DFT results

[LAK on r²SCAN geometries] amorphous-phase InGaZnO4, O atom (bonded to 2 In and 1 Ga at 1.86 to 2.20 Å), quenched structure 8, no defects (remark: such values missed their lab check; a learned potential made the glass): ¹⁷O quadrupolar coupling constant C_Q = 4.39 MHz